When a neutral Ca vacancy in CaIr2SiGe [I4mm] (25-atom cell, from the pure elements) is calculated with r²SCAN, the formation energy is 3.54 eV.
When the point defect v_Te (q = 0) (site 3 of 4) in AuSn₃Te₄ [R3m] (vs. pure elements, 32 atoms/cell) is calculated with HSE (remark: doubtful: it includes the strain energy of another functional's geometry), the formation energy is 0.94 eV.